{"formula": "non-crystalline In-Zn oxide of metal composition In:Zn = 1:2", "case": "Zn atom (bonded to 4 O; to 5 O without the defect; 3.57 Å from the defect) at an O vacancy with one H 2.6 Å away (charge -1; as H on metal; the missing O was bonded to 2 In and 1 Zn; the metals nearest to the vacant site are Zn at 1.7 Å, In at 1.7 Å, In at 1.9 Å, In at 3.2 Å and Zn at 3.7 Å)", "xc": "DFT (r2SCAN)", "remark": "such values missed their lab check; a learned potential made the glass; metals trap two of the electrons, and in HSE06 such forms are almost never as stable as charge +1", "C_Q(⁶⁷Zn) [MHz]": -16.7, "quadrupole asymmetry parameter η": 0.44}
{"formula": "non-crystalline Ga-Zn oxide of metal composition Ga:Zn = 1:5", "case": "Zn atom (bonded to 4 O at 1.93 to 2.01 Å), sample 7, generated by quenching, no defect introduced", "xc": "LAK on r2SCAN geometries", "remark": "such values missed their lab check; a learned potential made the glass", "C_Q(⁶⁷Zn) [MHz]": 27.8}
{"formula": "amorphous Ga-Zn oxide (Ga:Zn = 1:2)", "case": "Zn atom (bonded to 4 O; 3.97 Å from the defect) at interstitial H (charge -1; as H on metal; nearest metals Ga at 1.7 Å, Zn at 1.7 Å, Ga at 2.6 Å, Zn at 2.9 Å and Zn at 3.3 Å)", "xc": "DFT (r2SCAN)", "remark": "such values missed their lab check; a learned potential made the glass; usually not the lowest form at this charge", "C_Q(⁶⁷Zn) [MHz]": 19.1, "quadrupole asymmetry parameter η": 0.83}
{"formula": "non-crystalline In-Zn oxide of metal composition In:Zn = 1:5", "case": "Zn atom (with a share of the trapped electrons; neighbours O at 2.00, 2.04 and 2.09 Å; nearest metal Zn at 2.60 Å; 4.53 Å from the defect) at interstitial H (charge -1; as a hydroxyl; nearest metals Zn at 2.5 Å, Zn at 2.5 Å, Zn at 2.5 Å, Zn at 2.6 Å and Zn at 3.1 Å)", "xc": "LAK on r2SCAN geometries", "remark": "such values missed their lab check; a learned potential made the glass; it may ionize in a larger cell; metals trap two of the electrons, and in HSE06 such forms are almost never as stable as charge +1", "C_Q(⁶⁷Zn) [MHz]": -12.4, "quadrupole asymmetry parameter η": 0.39}